With r2SCAN+rVV10 shifted to the HSE06 gap, we obtain for triclinic NbBr3F6 (space group P-1, no. 2) a refractive index at long wavelengths of 1.79, an electronic permittivity of 3.22, a refractive index at 589 nm of 1.85, a birefringence at long wavelengths of 0.482, a birefringence at 589 nm of 0.569 and a Abbe number of 17.
Calculations on monoclinic WAmFeNaO6 (space group P21, no. 4) with r2SCAN+U yield a nearest neighbours (W–O) of 1.82 Å, a nearest neighbours (Fe–O) of 2.05 Å, a nearest neighbours (Am–O) of 2.34 Å and a nearest neighbours (Na–O) of 2.34 Å.
Calculations on monoclinic InIrCa4 (space group C2/c, no. 15) with r2SCAN yield a mean Bader charge (Ca) of 1.22 e, a mean Bader charge (Ir) of -2.23 e and a mean Bader charge (In) of -2.65 e.
Calculations on monoclinic CuPtRh6 (space group C2/m, no. 12) with r2SCAN yield a volume of 14 Å³ per atom.
Calculations on tetragonal HfCs2I2Br4 (space group I4/mmm, no. 139) with r2SCAN+rVV10 yield a volume of 38 Å³ per atom.
Calculations on monoclinic Ti2RhSe6 (space group C2/m, no. 12) with r2SCAN+rVV10 yield a mean interband ε2 from 800 to 2500 nm of 11.
Calculations on rhombohedral Al2Th2Se (space group R-3m, no. 166) with r2SCAN+rVV10 yield an electrons per atom (filled shells, Se 4p) of 4.3 and a band centre from the Fermi level (filled shells, Se 4p) of -4.74 eV.
With r2SCAN+rVV10, we obtain for monoclinic Pb2BaCs2Se4 (space group C2/m, no. 12) a distance to the next valence band of 0.29 eV.
With r2SCAN, we obtain for Mg2Cu3Ge2 (space group C2/m) a theoretical band gap of 0.0 eV.
Calculations on tetragonal La2CaGeN (space group P4/mmm, no. 123) with r2SCAN yield a states at the Fermi level per eV per atom of its element (Ca 3d) of 0.30, a states at the Fermi level per eV per atom of its element (La 5d) of 0.74, a states at the Fermi level per eV per atom of its element (La 4f) of 0.079, a states at the Fermi level per eV per atom of its element (Ge 4s) of 0.011, a states at the Fermi level per eV per atom of its element (Ge 4p) of 0.10 and a states at the Fermi level per eV per atom of its element (N 2p) of 0.027.
Calculations on orthorhombic AlNb2Ta3 (space group Cmmm, no. 65) with r2SCAN yield an interband ε2 (0.5 eV) of 97, an interband ε2 (0.75 eV) of 61, an interband ε2 (1 eV) of 45, an interband ε2 (1.25 eV) of 32, an interband ε2 (1.5 eV) of 28 and an interband ε2 (2 eV) of 31.
With HSE06, we obtain for orthorhombic Bi2ZnCs4 (space group C2221, no. 20) a theoretical band gap of 0.9 eV.